crystal; system; functional; remark; result
polar orthorhombic (Pca21) Hf0.5Zr0.5O2 with Y on 12.5% of the cation sites and Nb on 12.5% of the cation sites; stress-free, one quasi-random Hf12Zr12Y4Nb4O64 cell, uniform polarization reversal with oxygen crossing the cation planes, through Pbcm; r2SCAN+rVV10; -; "mean anion–cation relative displacement 0.702 Å; effective charge of an anion over its travel -2.02 e"
Mo(CO)3 on Mo/N-terminated β-Mo2N(001); -; rev-vdW-DF2; "this method missed its lab check; some starts fell apart, so it may be short-lived"; formation energy relative to Mo(s), CH4(g), H2O(g) and H2(g) 3.92 eV
amorphous In-Ga-Zn oxide (In:Ga:Zn = 2:1:2); "O atom (neighbours Ga at 1.86 Å (which has 5 O), Zn at 1.96 Å (4 O), In at 2.02 Å (5 O); 2.5 Å from the defect) at interstitial H (charge -1; as H on metal; nearest metals Zn at 1.7 Å, Zn at 1.7 Å, In at 2.7 Å, In at 3.2 Å and Zn at 3.4 Å)"; r²SCAN; "such values missed their lab check; a learned potential made the glass; usually not the lowest form at this charge"; "¹⁷O quadrupolar coupling constant C_Q 3.59 MHz; electric field gradient asymmetry parameter 0.18"
rearranged form of amorphous SiO2 with F; one impact of a neutral 15 eV Ar atom, incident along the normal, on a line that passes 0.56 Å from F 1.4 Å below the top and 0.92 Å from Si 2.3 Å below the top, slab at 0 K, depths below the host's highest atom, negative above it; r2SCAN molecular dynamics; "the total energy wasn't well conserved; one trajectory, not a mean; a learned potential made the glass"; "potential energy gain after 638.1 fs 2.79 eV; potential energy gain after 680.1 fs 2.39 eV"